| compound | symmetry | system | theory | theoretical smallest valence-to-conduction band gap at the same k-point [eV] | elastic strain energy [meV/atom] | average in-plane stress (tensile positive) [GPa] |
|---|---|---|---|---|---|---|
| MgCd3S4 | P-43m | -2.4% biaxial strain in the (001) plane, other dimensions held | HSE06 | 2.772 | 11.78 | -3.336 |